First-principles data

formula & system & method & remark & isotropic ¹⁷O hyperfine coupling [MHz] & principal ¹⁷O hyperfine value (smallest in size) [MHz] & principal ¹⁷O hyperfine value (middle in size) [MHz] & principal ¹⁷O hyperfine value (largest in size) [MHz] \\
\hline
low-density a-InGaZnO$_{4}$ (ρ = 5.24 g/cm³) & O atom (neighbours Zn at 1.86 Å (which has 4 O), Zn at 1.95 Å (4 O), In at 2.05 Å (5 O); 2.39 Å from the defect) at interstitial H (charge 0; as H on metal; nearest metals Zn at 1.8 Å, Ga at 3.1 Å, Zn at 3.2 Å, In at 3.2 Å and In at 3.3 Å) & r²SCAN & a learned potential made the glass; this form is never the stable one in HSE06 & -55.0 & -29.0 & -29.0 & -107 \\